Calculated properties

Formula	Case	Functional	Remark	Result
bare Ru(0001) versus amorphous Si3N4 with 4.3 F and 4.3 NH per nm²	initial uptake of tricarbonyl(trimethylenemethane)ruthenium after the inhibitor (dimethylamino)trimethylsilane (100 Pa; a full layer wherever it stays), p_precursor = 10 Pa	transition-state theory on optB88-vdW//r2SCAN+rVV10 (no better than guessing on published processes)	r2SCAN+rVV10 missed its lab check on sticking probabilities; first steps on ideal surfaces, not a film's selectivity; one patch of a glass that a learned potential made; the limits are for a further step that takes 1 s or no time; the slab has a lower form; this approach missed its lab check on selectivity; uptake on Ru(0001) is rough; uptake on fluorinated Si3N4 may be too low	lower limit of log10 of the uptake rate on Ru(0001) over that on fluorinated Si3N4 (250 °C) -1.7; lower limit of log10 of the uptake rate on Ru(0001) over that on fluorinated Si3N4 (350 °C) -1.5; upper limit of log10 of the uptake rate on Ru(0001) over that on fluorinated Si3N4 (250 °C) 0.8; upper limit of log10 of the uptake rate on Ru(0001) over that on fluorinated Si3N4 (350 °C) 1.3
a-In–Ga–Zn–O with cation ratio In:Ga:Zn = 10:1:1	O atom (of a hydroxyl; neighbours In at 2.24 Å (which has 6 O), In at 2.28 Å (6 O), In at 2.36 Å (6 O); H at 0.974 Å; 0.97 Å from the defect) at interstitial H (charge +1; as a hydroxyl; nearest metals In at 2.5 Å, In at 2.6 Å, In at 2.7 Å, In at 2.9 Å and In at 3.1 Å), broadened by 1 eV, energy scale aligned to the experimental peak of ZnO	r2SCAN with a full core hole	such values missed their lab check; a learned potential made the glass; includes a lasting rearrangement of the glass	O K-edge onset energy (σ = 0.25 Mb) 533.49 eV; O K-edge XAS centroid (528–548 eV) 538.97 eV; E_peak of the O K-edge absorption (single peak) 535.7 eV
amorphous Al2O3 with 7.2 OH per nm², carrying the product of O-H* + WF6 → O-WF5* + HF	reaction WF5* + H2 → WHF4* + HF, in-plane cell area 1.11 nm², pressure of the gas 10 Pa	transition-state theory on ωB97M-V//r2SCAN+rVV10	not checked against measurements; one patch of a glass that a learned potential made; the precursor's own reaction is doubtful; the slab has a lower form	kB T² d ln k/dT for the reaction from the adsorbed state at 250 °C 1.80 eV; decadic logarithm of the rate coefficient in s⁻¹ for reaction out of the adsorbed state at 250 °C -6.4; log10 of the rate constant of the reverse reaction in s⁻¹ at 250 °C 3.1; EA (Arrhenius) for volatile product desorption at 250 °C 0.72 eV; log10(k_des/s⁻¹) of the gaseous product at 250 °C 8.9; log10 of the reactive sticking coefficient at 250 °C -19.4
amorphous InGaZnO4 quenched at 270 K/ps	O atom (bonded to 1 In, 1 Ga and 2 Zn; 2.65 Å from the defect) at an O vacancy (charge 0; the missing O was bonded to 1 Ga and 2 Zn; nearest metals Ga at 1.5 Å, Zn at 1.7 Å, Zn at 1.9 Å, Ga at 2.7 Å and Ga at 2.7 Å)	HSE06 on r2SCAN geometries	such values missed their lab check; a learned potential made the glass; includes a lasting rearrangement of the glass	¹⁷O C_Q -2.34 MHz
hydroxylated m-HfO2(-111) slab with 2.3 singly coordinated and 2.3 bridge-bonded OH groups per nm² of surface	N atom (bonded to 2 C and Hf, and to Hf of the surface; one of 2 alike) of intact adsorbed Hf(NMe2)4, at a coverage of 0.76/nm²	PBEsol ΔSCF on r2SCAN+rVV10 geometries	not checked against measurements; at best metastable, as a reacted form is lower	ΔEB(N 1s) vs. N bonded to 2 C and 1 Hf in Hf(NMe2)4(g) -0.20 eV
reactant complex of the gas-phase abstraction Ir(EtCp)(chd) + OH → Ir(cyclo[C(CH2CH2)CHCHCHCH])(chd) + H2O	doublet; chd: 1,3-cyclohexadiene	ωB97X-D3(BJ)	-	r(C–H) of the scissile bond 1.10 angstrom; carbon-hydrogen bond order from Mayer analysis for the bond that the reaction breaks 0.97; r(O–H) for the bond made in the reaction 2.49 angstrom; O-H Mayer bond order (bond formed by the reaction) 0.00
F at the Σ11 [1-10] symmetric tilt grain boundary with (113) boundary plane in fcc Ir	sitting substitutionally on Ir positions, solute excess counted as 2.72 solute atoms per nm²	PBEsol + spin-orbit coupling + Landauer transport	the same calculation in r2SCAN missed its lab check on pure metals' clean boundaries; may not be converged	impurity-induced excess boundary resistance (resistance × area) 0.172 fΩ m²; ASR (area-specific resistance) 0.504 fΩ m²; mean electron reflectivity 49.4 %; conductance per area from the Landauer formula 0.9798 ×10¹⁵ S/m²
CoCp(CO)2 adsorbed on Si(100)-(2×1), with one Cl on each dimer atom	0.85 intact molecules per nm²	r2SCAN+rVV10	not checked against measurements	electronic adsorption energy ΔE_ads, exothermic negative -0.45 eV
bare Cu(111) surface	N atom (bonded to 2 C and Si; one of 3 alike) of intact adsorbed SiH(NMe2)3, at a coverage of 1.14/nm²	PBEsol ΔSCF on r2SCAN+rVV10 geometries	its lab check passed, but had no case like this; the hole is probably overscreened in this small cell	Fermi-referenced N 1s XPS binding energy calibrated to a single measured peak 398.95 eV
CO2 adsorbed on bare W(110)	coverage 0.88 per nm², intact	vdW-DF2	at best metastable, as a reacted form is lower in r2SCAN+rVV10	shortest bond from adsorbate C to surface W 2.14 angstrom
gaseous CrOCl2	name: dichlorooxochromium	PBE0-D3(BJ)//ωB97X-D3(BJ)	not checked against measurements	IP_vert 10.72 eV; ionization energy (adiabatic) 10.55 eV; E(neutral) − E(anion) with both at the neutral equilibrium geometry 2.47 eV; EA (adiabatic) 2.91 eV; E(neutral) − E(anion) at the anion's equilibrium geometry 3.31 eV
the gas-phase ion-pair formation e⁻ + GeMeBr3 → GeMeBr2⁺ + Br⁻ + e⁻	-	ωB97M-V//ωB97X-D3(BJ)	not checked against measurements	thermochemical threshold at 0 K 7.51 eV